{"compound": "C2H18N18", "space_group": "P-1, triclinic", "method": "r²SCAN+rVV10", "hole mass m_h at 14 degrees from [101] [mₑ]": 9.5, "hole mass m_h at 18 degrees from [1−1−1] [mₑ]": 15, "hole mass m_h at 29 degrees from [110] [mₑ]": 16}